compound	space group	theory	result
Ba2FeNi3P8	P-4m2, No. 115	SevenNet-l3i5 (machine-learned potential)	average volume per atom 17.6 Å3/atom
V4IrNi3	R-3m	PBEsol	D(E) averaged from about 0.2 eV below to about 0.2 eV above E_F 1.169 states/eV per atom; spin polarization near E_F -18.13 %; max. atomic spin moment m_s 0.440 Bohr magnetons